Computed values

Calculations on AgBr5Na2Sn (Cmc2_1, orthorhombic) with r2SCAN+rVV10 yield a volume of 29.4 Å³/atom.
With DFT-HSE06, we obtain for AgMn6(P3O10)(P2O7)2 (P21/m) a sizes of the largest moments within atomic spheres (Mn) of 4.28 μB.
With DFT-r2SCAN, we obtain for GeLaTi (I4/mmm, tetragonal) an interband ε2 (0.5 eV) of 19, an interband ε2 (0.75 eV) of 21, an interband ε2 (1 eV) of 21, an interband ε2 (1.25 eV) of 21, an interband ε2 (1.5 eV) of 20 and an interband ε2 (2 eV) of 17.
With DFT-r2SCAN, we obtain for Al2GaGe2PtSc3 (Amm2, orthorhombic) a volume of 17.4 Å³/atom.
With r2SCAN+U+rVV10, we obtain for Br8CrCsZn2 (R-3, rhombohedral) a magnetisation of 0.10 T.
With DFT-r2SCAN, we obtain for Sc4AuGaO (Cmcm) a field gradient Vzz (Ga) of 0.44 ×10²¹ V/m², a field gradient's asymmetry (Ga) of 0.93, a quadrupole coupling size (Ga) of 1.80 MHz, a highest NQR line (Ga) of 1.02 MHz, a field gradient Vzz (O) of 2.80 ×10²¹ V/m² and a field gradient's asymmetry (O) of 0.02.
Calculations on BiMg2S (R-3m, rhombohedral) with DFT-r2SCAN yield a mean Bader basin volume (Mg) of 6.6 Å³, a mean Bader basin volume (Bi) of 43.0 Å³ and a mean Bader basin volume (S) of 32.6 Å³.
Calculations on SrRhIr2Ga4 (R-3m) with DFT-r2SCAN yield a plasma frequency of 3.56 eV, a rms Fermi velocity of 4.36 ×10⁵ m/s, a resistivity times mean free path of 20.5 ×10⁻¹⁶ Ω m², a lowest plasma frequency of 1.91 eV, a highest plasma frequency of 4.15 eV and a resistivity times mean free path along best axis of 16.4 ×10⁻¹⁶ Ω m².